the reaction Si3H8* → SiH3SiH2SiH2* + H* on Si-terminated PtSi(011) (axes b < a < c) precovered with 6.3 Cl per nm², 1.58 nm² cell by r²SCAN+rVV10//rev-vdW-DF2 (remark: not checked against measurements; the surface itself rearranges) → reaction energy (each species adsorbed separately) 0.06 eV
interstitial oxygen near the interface between amorphous HfO2 and the underlying amorphous SiO2, distance to interface 1 = 4.0 Å, in a-SiO2, CN(O) = 2 at q = +2, CN(Hf) = 3 at q = -2 by hybrid DFT (HSE06) (remark: one site in one model; the defect moves or rebonds away from this site; its depth differs with its charge) → net spin moment (charge state -2) 0.00 μB, length of the O atom's shortest bond, to Hf (charge state -2) 1.999 Å, intrinsic atomic orbital (IAO) charge of the O atom (charge state -2) -0.75 e